With MACE-MPA-0 (machine-learned potential), we obtain for Nb6AlBi (space group Pm-3) (remark: without LO-TO splitting) a maximum zone-center phonon frequency (no LO-TO splitting) of 202 cm⁻¹.
Calculations on ordered Mg0.5Hg0.5F2 (space group P4/mmm) with DFT (PBEsol) yield a median of the optical transition energies of 10.01 eV.
With DFT (r2SCAN), we obtain for Cd6S5Se (space group P3m1) an average volume per atom of 26 A^3/atom.
With DFT-LDA, we obtain for BaSrSn (space group F-43m) (remark: without LO-TO splitting) a maximum zone-center phonon frequency (no LO-TO splitting) of 102 cm⁻¹.
Calculations on ordered Hf0.5Zr1.5Au (space group P4mm) with PET-OMat-S (machine-learned potential) yield a formation energy from the elements of -0.4 eV per atom.
With SevenNet-l3i5 (machine-learned potential), we obtain for Sn4SiGe3 (space group Pmm2) a min. optical phonon freq. at Γ (imag. as negative) of 28.86 cm⁻¹.
Calculations on Sr4Ir2Pt2CN3 (space group Fmmm) with DFT (PBEsol) yield an average volume per atom of 18 A^3/atom.
With LAK, we obtain for BeCu2 (space group I4/mmm) an average volume per atom of 11 A^3/atom.
With BEEF-vdW, we obtain for La3YLu2Se3S3 (space group Cm) a DOS near E_F (about ±0.4 eV) of 0.531 states/eV per atom and a mixing enthalpy with respect to R3m LaYSeS and R3m LaLuSeS of 0.858 meV/atom.
With DFT (r2SCAN), we obtain for CsAuCdSe2 (space group Cmme) (+1.5% biaxial strain in the (001) plane) an a-axis length of 6.881 Å, a unit-cell parameter b of 14.62 Å, a c-axis lattice parameter of 6.340 Å, a volumetric mass density of 6.248 g cm⁻³, a nearest-neighbor distance averaged over all atoms of 2.742 Å and a distance from cadmium to the closest atom in its first coordination shell of 2.711 Å.
Calculations on Pb4CaTe5 (space group I4/mmm) with HLE16 yield a calculated band gap of 1.7 eV.
With PET-OMat-S (machine-learned potential), we obtain for AgCuZnSiSe4 (space group I-4) an average volume per atom of 23 A^3/atom.